Computed values

Calculations on the silver tin telluride Ag4Sn2Te5 (R-3m) with r²SCAN+rVV10 yield a ⟨ε2^inter⟩ (800–2500 nm) of 17.
Calculations on ordered Hf0.5Zr0.5Ta2 (F-43m) with r2SCAN yield a reflectivity (450 nm) of 61 %, a reflectivity (550 nm) of 55 %, a reflectivity (633 nm) of 53 % and a reflectivity (650 nm) of 53 %.
Calculations on the Ba-Pt-Zn compound Ba3Pt2Zn4 (C2/m) with r2SCAN yield a hyperbolic bandwidth of 0.00 eV and a ⟨ε2^inter⟩ (800–2500 nm) of 26.
Calculations on the yttrium indium oxide YInO3 (P6_3/mmc) with r2SCAN yield an yttrium 4d occupation number per atom of 1.1, a band center ε_4d − E_VBM of occupied Y states of -2.07 eV, an indium 5s occupation number per atom of 0.6, a band center ε_5s − E_VBM of occupied In states of -4.60 eV, an indium 5p occupation number per atom of 0.8 and a band center ε_5p − E_VBM of occupied In states of -2.78 eV.